First-principles data

monoclinic KEuSiSe$_4$ in P2$_1$/m, Eu-151 Moessbauer spectrometry | r2SCAN+rVV10 | isomer shift at Eu nuclei (EuF$_3$ standard): -7.9 mm/s | eQV_zz(Eu): 10.46 mm/s | main component V$_{zz}$ of the EFG tensor at Eu: 8.32 ×10²¹ V/m² | η$_Q$(Eu): 0.34